DFT (r2SCAN) gives SrThNb<sub>2</sub>O<sub>8</sub> (space group I-4) a number of electrons in occupied 2p states per O atom of 4.8 and a band center ε_2p − E<sub>VBM</sub> of occupied O states of -1.86 eV.
r2SCAN+U predicts that Fe<sub>6</sub>O<sub>7</sub>F<sub>5</sub> (space group C2) has a number of electrons in occupied 3d states per Fe atom of 5.6, a band center ε_3d − E<sub>VBM</sub> of occupied Fe states of -5.65 eV, a number of electrons in occupied 2p states per O atom of 5.1, a band center ε_2p − E<sub>VBM</sub> of occupied O states of -2.55 eV, a number of electrons in occupied 2p states per F atom of 5.7 and a band center ε_2p − E<sub>VBM</sub> of occupied F states of -4.51 eV.
DFT (r2SCAN) gives Ag3Mg4Mo6O24 (space group P-1) a number of electrons in occupied 4d states per Ag atom of 9.6, a band center ε_4d − E<sub>F</sub> of occupied Ag states of -2.33 eV, a number of electrons in occupied 4d states per Mo atom of 3.4, a band center ε_4d − E<sub>F</sub> of occupied Mo states of -4.94 eV, a number of electrons in occupied 2p states per O atom of 4.9 and a band center ε_2p − E<sub>F</sub> of occupied O states of -3.32 eV.
DFT (r2SCAN) gives V<sub>2</sub>Pt<sub>9</sub>Zn (space group P4/mmm) a number of electrons in occupied 3d states per V atom of 3.7, a band center ε_3d − E<sub>F</sub> of occupied V states of -2.37 eV, a number of electrons in occupied 5d states per Pt atom of 9.0, a band center ε_5d − E<sub>F</sub> of occupied Pt states of -3.75 eV, a number of electrons in occupied 3d states per Zn atom of 10 and a band center ε_3d − E<sub>F</sub> of occupied Zn states of -7.20 eV.
r2SCAN+rVV10 predicts that Pt<sub>3</sub>IrTe<sub>8</sub> (space group C2/m) has a number of electrons in occupied 5p states per Te atom of 4.1 and a band center ε_5p − E<sub>F</sub> of occupied Te states of -3.78 eV.
r2SCAN+rVV10 gives Rb<sub>4</sub>BeAs<sub>2</sub> (space group R-3m) a number of electrons in occupied 4p states per Rb atom of 6.0, a band center ε_4p − E<sub>VBM</sub> of occupied Rb states of -11.85 eV, a number of electrons in occupied 4s states per As atom of 1.6, a band center ε_4s − E<sub>VBM</sub> of occupied As states of -9.10 eV, a number of electrons in occupied 4p states per As atom of 4.4 and a band center ε_4p − E<sub>VBM</sub> of occupied As states of -0.86 eV.
DFT (r2SCAN) gives Ca<sub>4</sub>Ta<sub>2</sub>O<sub>9</sub> (space group P2<sub>1</sub>/c) a number of electrons in occupied 5d states per Ta atom of 2.4, a band center ε_5d − E<sub>VBM</sub> of occupied Ta states of -3.11 eV, a number of electrons in occupied 2p states per O atom of 5.1 and a band center ε_2p − E<sub>VBM</sub> of occupied O states of -1.62 eV.
DFT (r2SCAN) predicts that RhAu<sub>3</sub>Sn<sub>6</sub> (space group P2<sub>1</sub>/c) has a number of electrons in occupied 5p states per Sn atom of 2.5 and a band center ε_5p − E<sub>F</sub> of occupied Sn states of -3.37 eV.